Within hybrid DFT (HSE06), Ba on Hf's site next to W on Hf's site in monoclinic HfO2 (P21/c) (charge +1, spin 1/2, about C1 symmetry, nucleus: O with 1 O at 2.03 Å and 4 Hf at 2.15 to 2.79 Å, with the most spin) (remark: a lower, rearranged state exists) is found to have a smallest-magnitude principal value of the ¹⁷O hyperfine tensor of 8.95 MHz, an intermediate-magnitude principal value of the ¹⁷O hyperfine tensor of 10.6 MHz, a largest-magnitude principal value of the ¹⁷O hyperfine tensor of -260 MHz and a core correction A1c to the ¹⁷O Fermi-contact hyperfine coupling of 77.7 MHz.